Calculated properties

compound; space group; system; method; remark; result; expt.
rocksalt cadmium telluride; Fm-3m, #225; -; GGA-PBEsol; -; "N(EF) 0.502 states/eV per atom; mean magnitude of the group velocity on the Fermi surface 5.477 10⁵ m/s; modulus of rigidity (Hill average) 21.92 GPa; E_Hill 58.18 GPa; energy relative to wurtzite 118.4 meV atom⁻¹; Hill-averaged Poisson ratio 0.327"; "CdTe (F-43m): shear modulus = 14 GPa (polycrystal, 298 K), Poisson's ratio = 0.4; CdTe (zincblende, F-43m): Young's modulus = 37 GPa"
GdLaPd4; F-43m; -2% biaxial strain in the (001) plane; GGA-PBEsol; -; cell volume per atom 18.6 Å3/atom; -
hexagonal Gd2IrGe3; P6_3/mmc, #194; -; PBE+U; -; largest local magnetic moment (spin contribution) 6.920 μ_B; -
tetragonal PbVGe2; P-4m2, #115; constrained to the PbSiGe2 lattice; GGA-PBEsol; -; net magnetization 0.16 μB/atom; -
HoNiP; I41md; -; GGA-PBE; -; "unit-cell edge length a 3.866 Å; unit-cell parameter c 40.31 Å"; -
orthorhombic GeSc2SeTe3; Imm2, #44; 0.5 GPa; GGA-PBE; doubtful: the k-points may have missed a band edge, or a crossing of bands; computed energy band gap 0.21 eV; -
monoclinic W3MoGeSi7; Cm, #8; +2.4% (001) biaxial strain; GGA-PBEsol; -; cell volume per atom 14.1 Å3/atom; -
C15 ZrFe2; Fd-3m; -2.25% uniaxial strain along [110]; r²SCAN+rVV10; -; computed energy band gap 0.00 eV; -